{"compound": "nickel germanide/6H-SiC(000-1)", "method": "r2SCAN with HSE06 band edges", "remark": "this method failed its lab check", "electron Schottky barrier [eV]": 1.66, "hole Schottky barrier [eV]": 1.25}
{"compound": "I4/m Ti5Se4(110) contact on Pn-3m SiC2N4(100)", "method": "r2SCAN+rVV10 with HSE06 band edges", "remark": "this method failed a lab check: a barrier's change between two metals on one substrate", "electron Schottky barrier [eV]": 2.35, "hole Schottky barrier [eV]": 3.21}
{"compound": "R-3m bismuth(0001) contact on I-42d zinc germanium phosphide (110)", "method": "r2SCAN+rVV10 with HSE06 band edges", "remark": "this method failed a lab check: a barrier's change between two metals on one substrate", "electron Schottky barrier [eV]": 1.31, "hole Schottky barrier [eV]": 0.56}
{"compound": "I4/mmm Pt2Si(101) on C2/c ZnSiO3(110)", "method": "r2SCAN+rVV10 with HSE06 band edges", "remark": "this method failed a lab check: a barrier's change between two metals on one substrate", "electron Schottky barrier [eV]": 2.16, "hole Schottky barrier [eV]": 3.39}
{"compound": "In in place of Ga at the interface of Pd(001) on GaAs(001)", "system": "1.56×10¹⁴ per cm²", "method": "hybrid DFT (HSE06)", "remark": "an idealized interface; the same calculation in r2SCAN failed its lab check on Si and Ge", "barrier height for electrons (ΦB,n) [eV]": 0.81, "ΦBp [eV]": 0.54}
{"compound": "P4/mmm TiAl(101) on P21/m TiS3(001)", "method": "r2SCAN+rVV10 with HSE06 band edges", "remark": "this method failed a lab check: a barrier's change between two metals on one substrate", "electron Schottky barrier [eV]": 0.09, "hole Schottky barrier [eV]": 0.99}
{"compound": "R-3m bismuth(0001) contact on Pm-3m lanthanum aluminate (110)", "method": "r2SCAN+rVV10 with HSE06 band edges", "remark": "this method failed a lab check: a barrier's change between two metals on one substrate", "electron Schottky barrier [eV]": 1.45, "hole Schottky barrier [eV]": 3.42}
{"compound": "cadmium(10-10) contact to tungsten disulfide monolayer", "method": "r2SCAN+rVV10 with HSE06 band edges", "remark": "this method failed a lab check: a barrier's change between two contacts, against spectra", "electron Schottky barrier [eV]": 0.496, "hole Schottky barrier [eV]": 1.571}
{"compound": "Pm-3m BaMoO3(100) on R-3m Ba3Nb2O8(01-12)", "method": "r2SCAN+rVV10 with HSE06 band edges", "remark": "this method failed a lab check: a barrier's change between two metals on one substrate", "electron Schottky barrier [eV]": 1.82, "hole Schottky barrier [eV]": 4.37}
{"compound": "palladium(111)–hafnium germanate (001) (scheelite structure) interface", "method": "r2SCAN+rVV10 with HSE06 band edges", "electron Schottky barrier [eV]": 2.47}
{"compound": "rhodium(111)–hafnium silicate (101) (zircon structure) interface", "method": "r2SCAN+rVV10 with HSE06 band edges", "electron Schottky barrier [eV]": 4.22}
{"compound": "R-3m PdCoO2(01-12) contact on P63mc gallium nitride (0001)A", "method": "r2SCAN+rVV10 with HSE06 band edges", "remark": "this method failed a lab check: a barrier's change between two metals on one substrate", "electron Schottky barrier [eV]": 1.18, "hole Schottky barrier [eV]": 2.02}
{"compound": "nickel monoaluminide (110)–sodium chloride (001) (rock salt structure) interface", "method": "r2SCAN+rVV10 with HSE06 band edges", "electron Schottky barrier [eV]": 3.60}
{"compound": "Pnma dinickel silicide (101) contact on P42/mnm germanium dioxide (100)", "method": "r2SCAN+rVV10 with HSE06 band edges", "remark": "this method failed a lab check: a barrier's change between two metals on one substrate", "electron Schottky barrier [eV]": -0.06, "hole Schottky barrier [eV]": 3.81}
{"compound": "europium/beryllium telluride (110)", "method": "r2SCAN with HSE06 band edges", "remark": "this method failed a lab check: a barrier's change between two contacts on one III–V crystal; this method failed a lab check: a barrier's change between two nitrides or other such compounds on Si or Ge", "electron Schottky barrier [eV]": 1.17, "hole Schottky barrier [eV]": 1.24}
{"compound": "Pt substituting for Sc at the Sc3Si5(11-20)/Si(001) interface", "system": "1.12×10¹⁴ cm⁻²", "method": "DFT (r2SCAN)", "remark": "another sort of site lies lower; an idealized interface; this method failed its lab check", "barrier height for electrons (ΦB,n) [eV]": 0.13, "ΦBp [eV]": 0.64}
{"compound": "Au(001) on HfSiO4(101) (zircon structure)", "method": "r2SCAN+rVV10 with HSE06 band edges", "electron Schottky barrier [eV]": 4.40}
{"compound": "potassium/cadmium selenide (10-10)", "method": "r2SCAN with HSE06 band edges", "remark": "this method failed a lab check: a barrier's change between two contacts on one III–V crystal; this method failed a lab check: a barrier's change between two nitrides or other such compounds on Si or Ge", "electron Schottky barrier [eV]": -0.87, "hole Schottky barrier [eV]": 2.28}
{"compound": "ScIr/InGaAs2(001)", "method": "r2SCAN with HSE06 band edges", "remark": "this method failed its lab check", "electron Schottky barrier [eV]": -0.17, "hole Schottky barrier [eV]": 0.69}
{"compound": "tantalum trialuminide/3C-SiC(001)", "method": "r2SCAN with HSE06 band edges", "remark": "this method failed its lab check", "electron Schottky barrier [eV]": 0.39, "hole Schottky barrier [eV]": 1.84}
{"compound": "Fd-3m ZrMo2(100) contact on P21/c lanthanum disilicate (011)", "method": "r2SCAN+rVV10 with HSE06 band edges", "remark": "this method failed a lab check: a barrier's change between two metals on one substrate", "electron Schottky barrier [eV]": 2.80, "hole Schottky barrier [eV]": 4.15}
{"compound": "ruthenium aluminide (110)–hafnium germanate (001) (scheelite structure) interface", "method": "r2SCAN+rVV10 with HSE06 band edges", "electron Schottky barrier [eV]": 1.69}
{"compound": "Fm-3m iridium(100) contact on F-43m niobium iron antimonide (100)", "method": "r2SCAN+rVV10 with HSE06 band edges", "remark": "this method failed a lab check: a barrier's change between two metals on one substrate", "electron Schottky barrier [eV]": 0.56, "hole Schottky barrier [eV]": 0.69}
{"compound": "a-Si0.8Sc0.2O1.63N0.18 on a tungsten diselenide monolayer substrate", "method": "r2SCAN with hybrid band edges", "remark": "a learned potential made the glass; this method failed its lab check", "conduction band offset (Si0.8Sc0.2O1.63N0.18 minus WSe2) [eV]": 1.997, "valence band offset (barrier for holes from WSe2 into Si0.8Sc0.2O1.63N0.18) [eV]": 3.656}